Computed values

HSE06 hybrid DFT run on monoclinic InAl3Ga2N6 in Cm, No. 8 (remark: doubtful: it includes the strain energy of another functional's geometry) finished: energy of mixing from InGa5N6 and InAl5N6 in the P31m structure = -8.190 meV/atom
HSE12s run on InAl4GaN6 in Cm (remark: doubtful: it includes the strain energy of another functional's geometry) finished: energy of mixing from InGa5N6 and InAl5N6 in the P31m structure = -5.569 meV/atom